Computed values

A Ga atom (neighbours O at 1.82, 1.84 and 1.87 Å; nearest metal Zn at 2.89 Å; 1.75 Å from the defect) with the most spin in its sphere at an O vacancy holding one H (charge 0; as H on metal; the missing O was bonded to 1 Ga and 2 Zn; nearest metals Ga at 1.7 Å, Zn at 1.8 Å, Zn at 1.8 Å, In at 3.1 Å and Zn at 3.5 Å) in amorphous InGaZnO4 of low density (5.24 g/cm³) was studied in LAK on r2SCAN geometries (remark: a learned potential made the glass; it may ionize in a larger cell; this form is never the stable one in HSE06), where its l = 0 component of the spin population in the atom's PAW augmentation sphere equals 0.059 electrons, its p-electron spin moment of the atom within its PAW sphere equals 0.078 electrons and its d contribution to the atomic spin moment inside the PAW sphere equals 0.010 electrons.